## NiAs-type titanium monosulfide, Pb_Ti, 1 out of 18
r²SCAN results
average DOS within approximately ±0.4 eV of the Fermi level: 0.672 states/eV per atom

## In3GaN4 (space group Cm), (010) surface, 5.2 Å film
optB88-vdW results
ionization potential: 5.32 eV

## 1T-CrTe2 (space group P-3m1), sheet, 4 layers
rev-vdW-DF2 results
workfunction: 5.30 eV

## CdNiO2 (cadmium nickel oxide) (space group P3m1, #156), (11-20) surface plane, 9.8 Å thick film
GGA-PBE results
average DOS within approximately ±0.2 eV of the Fermi level: 0.464 states/eV per atom
spin polarization near EF: -85.07 %
highest spin magnetic moment among all atomic sites: 1.569 Bohr magnetons